According to a test of r2SCAN+U+rVV10's magnetic order (no splitting calculated), VBr2 (P-3m1) has a mean altermagnetic spin-splitting energy calculated with the HSE06 hybrid functional of 0.000 eV.

According to a study of an altermagnet's splitting in HSE06 (with r2SCAN's k-mesh correction), Mg₄Mn₂TiO₈ (I4/mmm) (remark: from a coarse k-mesh) has a mean altermagnetic spin-splitting energy calculated with the HSE06 hybrid functional of 0.076 eV.

At the HSE06 hybrid DFT level, Fe₂GeSe₅ (C2) (remark: from a coarse k-mesh) shows a mean altermagnetic spin-splitting energy calculated with the HSE06 hybrid functional of 0.078 eV.

According to a test of r2SCAN's magnetic order (no splitting calculated), Ba₂NiCoO₅ (C2) has a mean altermagnetic spin-splitting energy calculated with the HSE06 hybrid functional of 0.000 eV.

According to a study of an altermagnet's splitting in HSE06 (with r2SCAN+rVV10's k-mesh correction), K₂TcI₆ (P2₁/c) has a mean altermagnetic spin-splitting energy calculated with the HSE06 hybrid functional of 0.011 eV.

At the a study of an altermagnet's splitting in HSE06 (with r2SCAN's k-mesh correction) level, orthorhombic AgF₂ shows a mean altermagnetic spin-splitting energy calculated with the HSE06 hybrid functional of 0.033 eV.

At the a study of an altermagnet's splitting in HSE06 (with r2SCAN+U's k-mesh correction) level, MnSbO₃ (Pnma) (remark: from a coarse k-mesh) shows a mean altermagnetic spin-splitting energy calculated with the HSE06 hybrid functional of 0.032 eV.

According to a study of an altermagnet's splitting in HSE06 (with r2SCAN's k-mesh correction), Tl2FeVS4 (P4222) (remark: from a coarse k-mesh) has a mean altermagnetic spin-splitting energy calculated with the HSE06 hybrid functional of 0.100 eV.

At the a study of an altermagnet's splitting in HSE06 (with r2SCAN's k-mesh correction) level, LiAgCoF₆ (P4₂nm) (remark: from a coarse k-mesh) shows a mean altermagnetic spin-splitting energy calculated with the HSE06 hybrid functional of 0.052 eV.

According to a test of r2SCAN+rVV10's magnetic order (no splitting calculated), K₅CoO₂Te (P4/mmm) has a mean altermagnetic spin-splitting energy calculated with the HSE06 hybrid functional of 0.000 eV.

According to a study of an altermagnet's splitting in HSE06 (with r2SCAN+U's k-mesh correction), Li₂Fe₃OsO₈ (Cc) (remark: from a coarse k-mesh) has a mean altermagnetic spin-splitting energy calculated with the HSE06 hybrid functional of 0.058 eV.

At the a test of r2SCAN+U's magnetic order (no splitting calculated) level, K₂CoO₃ (Cmcm) shows a mean altermagnetic spin-splitting energy calculated with the HSE06 hybrid functional of 0.000 eV.

At the a study of an altermagnet's splitting in HSE06 (with r2SCAN+U's k-mesh correction) level, MgMnCl₄ (Fdd2) shows a mean altermagnetic spin-splitting energy calculated with the HSE06 hybrid functional of 0.078 eV.

According to a study of an altermagnet's splitting in HSE06 (with r2SCAN's k-mesh correction), Cu₂ThO₄ (I4₁/a) has a mean altermagnetic spin-splitting energy calculated with the HSE06 hybrid functional of 0.055 eV.

At the a study of an altermagnet's splitting in HSE06 (with r2SCAN+U+rVV10's k-mesh correction) level, VReBr6 (P42/m) (remark: from a coarse k-mesh) shows a mean altermagnetic spin-splitting energy calculated with the HSE06 hybrid functional of 0.163 eV.

According to a study of an altermagnet's splitting in HSE06 (with r2SCAN's k-mesh correction), Fe₂ReO₆ (P4₂/mnm) has a mean altermagnetic spin-splitting energy calculated with the HSE06 hybrid functional of 0.119 eV.